compound; system; method; remark; result
P4mm KNbO3(001) ferroelectric capacitor with LaO-terminated LaNiO3(001) top and bottom electrodes in short circuit; thickness 17 cation planes, terminated by NbO2, LaNiO3 in the cubic perovskite structure strained to match the ferroelectric, abrupt junctions, single-domain state; PBEsol on r²SCAN+rVV10 geometries; "the same calculation in r2SCAN+rVV10 missed its lab check; sensitive to the k-mesh; carriers spilled into the film in r2SCAN+rVV10, so barriers and fields reflect a pinned band edge, not the interface; rough, as the potential in the film isn't linear; includes any change in the interface's bonding"; change in the electron barrier on polarization switching (pointing away from the electrode minus toward it) 0.04 eV
a shorted capacitor of wurtzite AlN (0001) between Al(111) electrodes; 6 cation planes thick, fcc Al strained to fit the film, abrupt single-domain model; r²SCAN+rVV10; "this method missed its lab check; the film is so thin that its interfaces distort its middle; an electrode reconstructed; includes any change in the interface's bonding"; "change in the electron barrier on polarization switching (pointing away from the electrode minus toward it) -0.10 eV; change in the electron barrier on polarization switching (pointing away from the electrode minus toward it, scaled to a thick film) -0.10 eV; effective screening length -0.003 Å"
a shorted capacitor of tetragonal (P4mm) BaTiO3 (001) between Ir(001) electrodes; 16 cation planes thick, ending in TiO2 below and BaO above, fcc Ir strained to fit the film, abrupt single-domain model, at the bottom electrode; TASK on r²SCAN+rVV10 geometries; "the same calculation in r2SCAN+rVV10 missed its lab check; carriers spilled into the film in r2SCAN+rVV10, so barriers and fields reflect a pinned band edge, not the interface; includes any change in the interface's bonding"; change in the electron barrier on polarization switching (pointing away from the electrode minus toward it) 0.80 eV
short-circuited CoSi2(111)/GaN(0001)/CoSi2(111) capacitor with a wurtzite film and Si-terminated electrodes; 8 cation layers thick, fluorite-structure CoSi2 strained to match the film, single domain with abrupt interfaces; PBEsol on r²SCAN+rVV10 geometries; "the same calculation in r2SCAN+rVV10 missed its lab check; an electrode reconstructed; a band edge is near the Fermi level in r2SCAN+rVV10, so carriers may spill into the film; includes any change in the interface's bonding"; change in the electron barrier on polarization switching (pointing away from the electrode minus toward it) -0.82 eV
a shorted capacitor of polar (Pca21) Hf0.5Zr0.5O2 (001) between Mo(110) electrodes; 8 cation planes thick, ordered alloy, bcc Mo strained to fit the film, abrupt single-domain model, polarization counted from cubic fluorite, with 1/2 O removed for each outermost cation at its top interface, at the top electrode; r²SCAN+rVV10; "this method missed its lab check; includes any change in the interface's bonding"; "change in the electron barrier on polarization switching (pointing away from the electrode minus toward it) 0.51 eV; change in the electron barrier on polarization switching (pointing away from the electrode minus toward it, scaled to a thick film) 0.54 eV; effective screening length 0.044 Å"
short-circuited metal-ferroelectric-metal capacitor with (001)-oriented Pca21 ZrO2 and WSi2(110) electrodes; 8 cation planes thick, tetragonal WSi2 strained to fit the film, abrupt single-domain model, polarization counted from cubic fluorite; PBEsol on r²SCAN+rVV10 geometries; "the same calculation in r2SCAN+rVV10 missed its lab check; the electrode is strained by up to 7.2%; includes any change in the interface's bonding"; change in the electron barrier on polarization switching (pointing away from the electrode minus toward it) -0.62 eV
a shorted capacitor of polar (Pca21) Hf0.5Zr0.5O2 (001) between C-ended TiC(111) electrodes; 8 cation planes thick, ordered alloy, rock-salt TiC strained to fit the film, single domain, polarization counted from cubic fluorite; PBEsol on r²SCAN+rVV10 geometries; "the same calculation in r2SCAN+rVV10 missed its lab check; an electrode reconstructed; an interface reacted; includes any change in the interface's bonding"; change in the electron barrier on polarization switching (pointing away from the electrode minus toward it) -0.21 eV
wurtzite-phase AlN(0001) film with top and bottom IrAl(110) electrodes shorted together; tFE = 8 cation layers, IrAl (CsCl type) strained to match the FE, single domain, abrupt metal/FE interfaces; RPBE on r²SCAN+rVV10 geometries; "the same calculation in r2SCAN+rVV10 missed its lab check; the electrode is strained by up to 5.8%; sensitive to the k-mesh; includes any change in the interface's bonding"; change in the electron barrier on polarization switching (pointing away from the electrode minus toward it) -0.03 eV
a shorted capacitor of tetragonal (P4mm) PbTiO3 (001) between RuO2-ended SrRuO3(001) electrodes; 17 cation planes thick, ending in PbO, at -1% biaxial strain, cubic perovskite SrRuO3 strained to fit the film, abrupt single-domain model; spin-polarized r²SCAN+rVV10 on geometries relaxed without spin; "the same calculation in r2SCAN+rVV10 missed its lab check; sensitive to spin; carriers spilled into the film in r2SCAN+rVV10, so barriers and fields reflect a pinned band edge, not the interface; includes any change in the interface's bonding"; change in the electron barrier on polarization switching (pointing away from the electrode minus toward it) 1.41 eV
(001)-oriented polar orthorhombic Hf0.5Zr0.5O2 (space group Pca2_1) between short-circuited (111)-oriented iridium electrodes; 8-cation-layer film, cation-ordered, fcc Ir electrodes strained to the film's lattice, monodomain, sharp interfaces, polarization referenced to the cubic fluorite phase; PBEsol on r²SCAN+rVV10 geometries; "the same calculation in r2SCAN+rVV10 missed its lab check; the electrode is strained by up to 6.7%; includes any change in the interface's bonding"; change in the electron barrier on polarization switching (pointing away from the electrode minus toward it) -0.10 eV
short-circuited TiB2(0001)/Al0.75Sc0.25N(0001)/TiB2(0001) capacitor with a wurtzite film and Ti-terminated electrodes; 8-cation-plane alloy film, zigzag-chain minority-cation order, AlB2-type TiB2 strained to match, abrupt contacts, single-domain state; spin-polarized r²SCAN+rVV10 on geometries relaxed without spin; "the same calculation in r2SCAN+rVV10 missed its lab check; the electrode is strained by up to 6.8%; includes any change in the interface's bonding"; change in the electron barrier on polarization switching (pointing away from the electrode minus toward it) -0.44 eV
(111)-oriented polar orthorhombic Hf0.5Zr0.5O2 (space group Pca2_1) between short-circuited (0001)-oriented ruthenium electrodes; 6 cation planes thick, ordered alloy, at -1% biaxial strain, hcp Ru strained to fit the film, abrupt single-domain model, polarization counted from cubic fluorite; LDA on r²SCAN+rVV10 geometries; "the same calculation in r2SCAN+rVV10 missed its lab check; includes any change in the interface's bonding"; change in the electron barrier on polarization switching (pointing away from the electrode minus toward it) -0.20 eV
short-circuited RuAl(001)/Al0.67Sc0.33N(0001)/RuAl(001) capacitor with a wurtzite film and Ru-terminated electrodes; 8-cation-plane alloy film, zigzag-chain minority-cation order, CsCl-type RuAl strained to match, abrupt contacts, single-domain state; RPBE on r²SCAN+rVV10 geometries; "the same calculation in r2SCAN+rVV10 missed its lab check; the electrode is strained by up to 5.5%; includes any change in the interface's bonding"; change in the electron barrier on polarization switching (pointing away from the electrode minus toward it) 0.58 eV
(001)-oriented polar orthorhombic Hf0.5Zr0.5O2 (space group Pca2_1) between short-circuited (110)-oriented platinum electrodes; 8-cation-layer film, cation-ordered, fcc Pt electrodes strained to the film's lattice, monodomain, sharp interfaces, polarization referenced to the cubic fluorite phase; PBEsol with a finer k-mesh on r²SCAN+rVV10 geometries; "the same calculation in r2SCAN+rVV10 missed its lab check; the electrode is strained by up to 5.7%; an electrode reconstructed; includes any change in the interface's bonding"; change in the electron barrier on polarization switching (pointing away from the electrode minus toward it) -0.46 eV
tetragonal (P4mm) PbTiO3(001) sandwiched between short-circuited Pt(001) electrodes; 17 cation planes thick, ending in TiO2, fcc Pt strained to fit the film, abrupt single-domain model, with Zr in place of all the outermost cations at its top interface, at the bottom electrode; r²SCAN+rVV10; "this method missed its lab check; a band edge is near the Fermi level in r2SCAN+rVV10, so carriers may spill into the film; includes any change in the interface's bonding"; "change in the electron barrier on polarization switching (pointing away from the electrode minus toward it) 0.53 eV; change in the electron barrier on polarization switching (pointing away from the electrode minus toward it, scaled to a thick film) 0.50 eV; effective screening length 0.024 Å"
short-circuited capacitor of tetragonal P4mm BaTiO3(001) with Ru-terminated RuAl(001) electrodes; 16 cation planes thick, ending in TiO2 below and BaO above, CsCl-type RuAl strained to fit the film, abrupt single-domain model, at the top electrode; LDA on r²SCAN+rVV10 geometries; "the same calculation in r2SCAN+rVV10 missed its lab check; the electrode is strained by up to 5.9%; carriers spilled into the film in r2SCAN+rVV10, so barriers and fields reflect a pinned band edge, not the interface; includes any change in the interface's bonding"; change in the electron barrier on polarization switching (pointing away from the electrode minus toward it) 0.05 eV